When Cd3HgO4 in Pm-3m, no. 221 is calculated with RPA@r2SCAN, the alloy formation enthalpy from the Fm-3m parent compounds CdO and HgO is 10.59 meV per atom. We ran r2SCAN on CdHg3O4 in Pm-3m, no. 221 (remark: doubtful: the cell and its end members may not have kept one structure) and found that its alloy formation enthalpy from the Fm-3m parent compounds CdO and HgO is 6.955 meV per atom.